DFT results

Task: estimate the r²SCAN+rVV10 result for the (110) surface of Ce3TlO (Pm-3m).
Answer: surface energy 1.24 J/m2

Task: estimate the r²SCAN result for the (100) surface of CoRu (Pmma, #51).
Answer: surface energy 2.43 J/m2

Q: What does r²SCAN give for the (100) surface of Cr4Al (I4/m, #87)?
A: The surface energy is 2.46 J/m2.

Task: estimate the r²SCAN result for the (101) surface of ZrCuSiAs-type LaZnAsO (P4/nmm, #129).
Answer: surface energy 0.85 J/m2

Q: What does GGA-PBEsol give for the (11-21) surface of CaNi4B (P6/mmm) (no spin)?
A: The surface energy is 2.10 J/m2.

Q: What does r²SCAN+rVV10 give for the (001) surface of ZnAu2F8 (P21/c, #14)?
A: The surface energy is 0.58 J/m2.

Q: What does r²SCAN give for the (010) surface of Cu5Ge2 (Cmcm, #63)?
A: The surface energy is 0.92 J/m2.

Task: estimate the r²SCAN result for the (11-1) surface of Ba2Rh2Pb (C2/c).
Answer: surface energy 0.54 J/m2

Task: estimate the r²SCAN result for the (01-18) surface of Ta2VC2 (R-3m, #166).
Answer: surface energy 2.53 J/m2

Task: estimate the r²SCAN result for the (001) surface of Co2Pt3 (I4/mmm, #139).
Answer: surface energy 1.64 J/m2

Task: estimate the r²SCAN result for the (01-12) surface of NaAsS2 (R-3, #148).
Answer: surface energy 0.18 J/m2

Task: estimate the r²SCAN+rVV10 result for the (110) surface of Pb5Bi3 (I4/mcm, #140) (remark: perhaps lowered by a distortion).
Answer: surface energy 0.47 J/m2

Task: estimate the r²SCAN result for the (120) surface of Be8PbSn7As12P4 (P1, #1) (remark: may be polar).
Answer: surface energy 0.89 J/m2

Task: estimate the r²SCAN result for the (213) surface of cesium tetraperoxotantalate(V) (Cs3Ta(O2)4) (I-42m, #121) (remark: may be polar).
Answer: surface energy 0.35 J/m2

Q: What does r²SCAN give for the (101) surface of NbRu (P4/mmm)?
A: The surface energy is 2.00 J/m2.

Q: What does r²SCAN give for the (211) surface of Ta2V3Si3 (I4cm)?
A: The surface energy is 2.77 J/m2.

Q: What does r²SCAN+rVV10 give for the (101) surface of carbon monoxide (CO) (Pnma, #62)?
A: The surface energy is 0.05 J/m2.

Task: estimate the r²SCAN+U result for the (001) surface of Sr15CaCo8Nb8O48 (Cm, #8) (spin-unpolarized).
Answer: surface energy 1.78 J/m2

Q: What does r²SCAN+U+rVV10 give for the (103) surface of LiNi2O4 (Imma) (remark: may be polar)?
A: The surface energy is 1.56 J/m2.

Q: What does r²SCAN give for the (210) surface of Hg4BeSe5 (I-4, #82)?
A: The surface energy is 0.23 J/m2.

Task: estimate the r²SCAN result for the (010) surface of Hf3CuO (Cmcm).
Answer: surface energy 1.60 J/m2

Q: What does r²SCAN give for the (112) surface of Au8Zn2Sb (C2/m, #12)?
A: The surface energy is 0.72 J/m2.

Task: estimate the GGA-PBEsol result for the (10-11) surface of ThRu3Si2 (P6/mmm, #191).
Answer: surface energy 2.27 J/m2

Q: What does r²SCAN+D4 give for the (10-2) surface of TaNbS4 (Pm, #6) (remark: may be polar)?
A: The surface energy is 0.64 J/m2.